Mo$_{2}$S$_{2}$SeTe, substitutional As on the S site (As$_\text{S}$) (site 2 of 2) in a sheet, 12.5% As doping by r²SCAN (remark: doubtful) → valence band maximum below the vacuum level 5.25 eV
CuMoO$_{4}$-III, substitutional Co on the Cu site (Co$_\text{Cu}$), 1 out of 4 by HISS (remark: not the ground state) → computed HOMO-LUMO gap 3.076 eV, total spin magnetic moment of the cell 6 μB, maximum site-projected spin moment 2.668 μB
W, substitutional La dopant (La$_\text{W}$), 12.5% La doping by BLYP → DOS within ~0.4 eV of E$_{F}$ 0.685 states/eV per atom
WSe$_{2}$ (P$\bar{6}$m2), neutral W vacancy (V$_\text{W}$) (site 2 of 3), 36-atom host supercell by r²SCAN+rVV10 → average outward relaxation of the first-neighbor shell around the defect 0.005 Å, greatest distance moved by any host atom 0.057 Å
HgS(100) (Pmmn), film 8.4 angstroms in thickness by EV93 → valence band maximum below the vacuum level 5.46 eV [measured: HgS (phase not stated): ionisation energy 5.9 eV (photoelectric threshold)]
Ir$_{3}$Ni$_{5}$Si$_{8}$ (Cm), neutral Ir vacancy (V$_\text{Ir}$) (6-fold site), 32-atom supercell, referenced to the pure elements by r²SCAN → formation energy E$_{f}$ 2.61 eV
Pt$_{2}$Ni$_{3}$Sn$_{4}$(11$\bar{2}$0) (P3m1), film 8.3 angstroms in thickness by HSE → DOS within ~0.2 eV of E$_{F}$ 0.430 states/eV per atom
SnPtO$_{4}$, substitutional Ge on the Sn site (Ge$_\text{Sn}$) in a sheet, 25% Ge doping by mBEEF → valence band maximum below the vacuum level 7.90 eV
TaNb$_{2}$WS$_{8}$ (Pmm2), substitutional Cl on the S site (Cl$_\text{S}$) (next to 1 Nb and 2 Ta), 1 out of 16 by GGA-PBEsol (remark: doubtful: it includes the strain energy of another functional's geometry) → substitution energy E$_{sub}$ -0.78 eV
V$_{4}$InAlC$_{2}$ (P$\bar{6}$m2) by r²SCAN → volume per atom 12.5 Å^3/atom
ZrSnGeSiO8 (Pm) by r²SCAN (remark: doubtful: the cell and its end members may not have kept one structure) → mixing energy relative to Sn$_{2}$GeSiO$_{8}$ and Zr$_{2}$GeSiO$_{8}$ in the P2/m structure 0.022 meV/atom
glaserite-type Rb3LuP2O8, neutral rubidium monovacancy (7-fold site), 42 atoms per supercell by DD-RSH-CAM → total spin magnetic moment of the cell 1 μB
GaAl$_{2}$AsSb$_{2}$(010) (Cm), film 6.4 angstroms in thickness by HSEsol → computed direct band gap 0.990 eV
Cd3Hg2S3Se2 (C2) by HSE → computed largest energy gap near the Fermi level 1.146 eV, computed HOMO-LUMO gap 1.146 eV
HfZr2N (Immm) by OFR2 → DOS within ~0.2 eV of E$_{F}$ 0.531 states/eV per atom, average Fermi velocity 3.764 10⁵ m/s
CsRbMgFeH$_{6}$ (P3m1) by GGA-PBEsol → volume per atom 15.4 Å^3/atom